Simulation summary

Calculations on ordered K₀.₂Na₀.₈Cl (C2/m) with DFT (r2SCAN) yield a unit-cell edge length a of 6.992 Å, a b-axis length of 4.043 Å and a c lattice constant of 16.81 Å.
Calculations on InAl2P3 (P3m1) with PBE+D3(BJ) (remark: doubtful: it includes the strain energy of another functional's geometry) yield an E_form of -0.42 eV atom⁻¹.
With PBE+rVV10L, we obtain for wurtzite InP (remark: doubtful: it includes the strain energy of another functional's geometry) an E_form of -0.19 eV atom⁻¹. Measurements on InP (F-43m) find a formation enthalpy of -88.7 kJ/mol (298 K).
With DFT (PBEsol), we obtain for a nanosheet of Mn₂SbPSe₆ (R3) (thickness of 2 layers) a magnetic moment of 0.80 Bohr magnetons per atom.
With MACE-MPA-0 (machine-learned potential), we obtain for La-site Sc (Sc_La) in Ba₂LaNbO₆ (C2/m) (1/4 substitution) a substitution energy of -0.44 eV.
With PBE0@PBE, we obtain for ZrGeSi₄N₈ (Pm) a calculated bandgap energy of 4.60 eV.
With r²SCAN+rVV10, we obtain for Sb-site Se (Se_Sb) (next to 1 Si) in Sr₃Si₂Sb₄ (C2/c) (1/16 substitution) (remark: doubtful: it includes the strain energy of another functional's geometry) a substitution energy of -1.11 eV.
Calculations on the (110) surface of zinc-blende AlP (F-43m) (7.7 Å film) with DFT (PBEsol) yield a surface energy per unit area of 0.99 J/m².
Calculations on a neutral Ir-on-Nb antisite defect (Ir_Nb) in A15 Nb₃Ir (32-site supercell) with DFT (r2SCAN) yield a D(E) averaged from about 0.4 eV below to about 0.4 eV above E_F of 0.710 states/eV per atom.
With DFT (r2SCAN), we obtain for the CsRbPt₃S₄ (1 1 0) surface (Fmm2) (film thickness 5.5 Å) (remark: doubtful: it includes the strain energy of another functional's geometry) a surface energy per unit area of 0.79 J/m².
Calculations on In-site Ti (Ti_In) in Ba₃In₂O₅F₂ (I4/mmm) (1/4 substitution) with vdW-DF-cx (remark: doubtful) yield a M_tot per cell of 0.124 μB and a largest on-site spin moment of 0.052 μB.
Calculations on the CoFe (11-20) surface (R-3m) (film thickness 7.4 Å) with DFT (PBEsol) yield a largest on-site spin moment of 2.868 μB.
With DFT (PBEsol), we obtain for CoRuNi₃Si₁₀ (Imm2) an E_form of -0.50 eV atom⁻¹.
Calculations on a neutral O interstitial in zinc-blende CdSe (F-43m) (32-atom cell) with DFT (PBEsol) yield a calculated widest band gap in the vicinity of the Fermi level of 0.237 eV and a calculated HOMO-LUMO energy gap ΔE_HL of 0.237 eV. In experiments on undoped CdSe (zincblende, F-43m), the band gap is 1.67 eV.
Calculations on a neutral O-site vacancy (V_O) (site 4 of 4) in Hf₂SnSiO₈ (Cmm2) (24-atom host supercell, chemical potentials taken from the elemental phases) with MACE-MPA-0 (machine-learned potential) yield a defect formation enthalpy ΔH_f of 4.13 eV.
Calculations on a nanosheet of ε-GaTe (1 layer thick) with rev-vdW-DF2 yield a cleavage energy E_cl of 0.23 J/m².